{"compound": "reaction TaCl* + H* → Ta* + HCl* on N-terminated ε-TaN(10-11)", "method": "harmonic transition-state theory on rev-vdW-DF2", "remark": "this method missed its lab check on barriers; freeing the products takes more than this barrier; only an estimate, as no saddle converged; a reactant or product has no intact minimum", "log10 of the forward rate constant in s⁻¹ at 200 °C, per site at unit coverages": -24.0, "log10 of the forward rate constant in s⁻¹ at 300 °C, per site at unit coverages": -17.3, "log10 of the forward rate constant in s⁻¹ at 400 °C, per site at unit coverages": -12.5}
{"compound": "Si(100) 2×1 with both atoms of every dimer bearing one H", "system": "etch step (*Ge)2(*GeH)SiH + HCl(g) → (*Ge)2SiHCl + *GeH2 (HCl breaking the Si-Ge dimer bond; Ge in place of three of the site's Si neighbours), 1.18 nm² surface cell", "method": "ωB97M-V//r2SCAN+rVV10", "remark": "not checked against measurements", "adsorption energy of the unreacted molecule (negative = exothermic) [eV]": -0.15, "energy of reaction, separated reactants to product [eV]": -0.89}
{"compound": "fluorinated monoclinic HfO2(001), with 7.6 bridging F per nm²", "system": "surface Hf atom (bonded to 4 O and 2 F, and to F of the adsorbate; 0.9 Å below the adsorbate-free surface's top heavy atom) beside reacted HF (split into F (on Hf) and H (on O)), coverage 0.95 per nm²", "method": "r2SCAN+rVV10", "remark": "one of several forms of this termination; the surface is metastable, as it has a lower form; other products may be lower", "smallest bonded Hf–O distance [angstrom]": 2.04, "largest bond length d(Hf–O) [angstrom]": 2.32, "smallest bonded Hf–F distance [angstrom]": 2.09, "largest bond length d(Hf–F) [angstrom]": 2.11, "Hf–F bond length to the adsorbate [angstrom]": 1.92}
{"compound": "the (30-31) twin boundary in WC-type MoP", "method": "r2SCAN", "remark": "not checked against measurements", "interfacial energy of the grain boundary [J/m²]": 1.499, "V_xs/A [angstrom]": 0.30}
{"compound": "AlN(0001) with 75% of the surface Al atoms bearing NH2 and 25% bearing NH3", "system": "reaction N-H* + MoO2Br2 → N-MoO2Br* + HBr, 1.00 nm² supercell", "method": "rev-vdW-DF2//r2SCAN+rVV10", "remark": "not checked against measurements; the polar slab has an unscreened field", "E(separated products) − E(separated reactants) [eV]": 0.35}
{"compound": "rock salt GaN with Mg on 25% of the cation sites and Ta on 12.5% of the cation sites", "system": "stress-free, one quasi-random Ga30Mg12Ta6N48 cell", "method": "r2SCAN+rVV10", "mean net Bader charge of Ga [e]": 1.72, "mean net Bader charge of Ta [e]": 2.64, "mean net Bader charge of Mg [e]": 1.72, "mean net Bader charge of N [e]": -1.84}
{"compound": "Mo", "space_group": "Im-3m", "system": "Re on Mo's site next to a vacancy of Mo, in the lowest form on its migration path", "method": "RPBE", "remark": "a rival form or path lies close; the same calculation in PBEsol missed its lab check", "trace of the relaxation volume tensor [Å3]": -6.6}
{"compound": "zinc-blende InP", "space_group": "F-43m", "system": "Ga on P's site, net spin 3 μB at charge +1 and 2 μB at charge 0", "method": "DD-r2SCAN", "remark": "the same atoms are lower as another defect; the spin is unsure; from an extrapolated curve; such barriers missed their lab check, and real ones can be far lower", "classical thermal barrier for electron capture from the 1D configuration-coordinate model, starting charge state +1 [eV]": 0.36}
{"compound": "amorphous InGaZnO4 (cooled at 3 K/ps)", "system": "O atom (bonded to 2 In and 2 Ga; 2.98 Å from the defect) at interstitial H (charge +1; as a hydroxyl; nearest metals Ga at 2.5 Å, Ga at 2.5 Å, In at 2.7 Å, In at 2.7 Å and In at 3.0 Å)", "method": "r2SCAN", "remark": "such values missed their lab check; a learned potential made the glass; the sign means little, as η is near 1", "C_Q(¹⁷O) [MHz]": 2.36, "EFG asymmetry parameter η": 0.93}
{"compound": "gas-phase reaction ReO3(OMe) → ReO3 + OMe", "method": "a collision-limit estimate on CCSD(T)//PBE0-D3(BJ)", "remark": "not checked against measurements", "log10(k∞,max/s⁻¹) at 200 °C": -25.5, "log10(k∞,max/s⁻¹) at 300 °C": -17.8, "log10(k∞,max/s⁻¹) at 400 °C": -12.4}
{"compound": "clean Ru(0001)", "system": "reaction Ru(tmm)(CO)3 → C7H5O3Ru* + H* (by C-H scission; Ru(tmm)(CO)3 = tricarbonyl(trimethylenemethane)ruthenium) at a full inhibitor layer of ethanol (bound by EtOH → C2H5O* + ½ H2; 5.7 per nm²), 1.57 nm² supercell", "method": "r2SCAN+rVV10", "remark": "an unconfirmed saddle; the inhibitors move aside, over an unknown barrier", "C–H distance between the reacting atoms in the transition state [angstrom]": 1.68, "H–Ru distance between the reacting atoms in the transition state [angstrom]": 1.64, "C–Ru distance between the reacting atoms in the transition state [angstrom]": 2.14}
{"compound": "clean W(110)", "system": "reaction [C8H20NSi]* + HfCp(NMe2)3 → NMe2* + [C8H20NSi]Hf(C5H5)(NMe2)2* (HfCp(NMe2)3 = (cyclopentadienyl)tris(dimethylamido)hafnium) at a full inhibitor layer of butyl(dimethylamino)dimethylsilane (bound by SiMe2(nBu)(NMe2) → SiC8H20N* + ½ H2; 2.0 per nm²), 1.48 nm² supercell", "method": "optB88-vdW//r2SCAN+rVV10", "remark": "not checked against measurements; a structure isn't fully relaxed; from a constrained structure, not a true saddle", "transition-state energy relative to the separated reactants [eV]": 3.70, "activation barrier relative to the adsorbed state [eV]": 4.92}